Computed values

1. YHg₂ (P6/mmm): r2SCAN meta-GGA Hg–Hg nearest-neighbor distance 2.81 Å, first-neighbor distance r(Y–Hg) 3.31 Å
2. La2Rh4Ge3Sb (P-4m2): r2SCAN meta-GGA first-neighbor distance r(Rh–Ge) 2.47 Å, first-neighbor distance r(Rh–Sb) 2.57 Å, first-neighbor distance r(La–Rh) 3.30 Å